| crystal | system | method | remark | result |
|---|---|---|---|---|
| hydroxylated (101) face of α-cristobalite SiO₂ with 4.9 OH nm⁻² present as single silanols | band of the symmetric C-H stretch of CH3 bonded to O (2 modes per cell) at the reacting site after the step O-H* + SiPh(OMe)3 → O-SiPh(OMe)2* + MeOH, computational cell 1.6 nm² in area | rev-vdW-DF2 | the product may have lower forms | ⟨d⟩ of the stretching bonds 1.101 Å |
| clean (2 × 1) Si(001) surface | band of the Si-H stretch of SiH bonded to three Si (one mode per cell) at the reacting site after the step NH3(g) → NH2* + H* (at the two atoms of one dimer (bare Si and bare Si)), computational cell 2.4 nm² in area | r2SCAN+rVV10 | the product may have lower forms | ⟨d⟩ of the stretching bonds 1.493 Å; Cartesian spring constant between the bonded atoms along the internuclear axis 16.1 eV/Å² |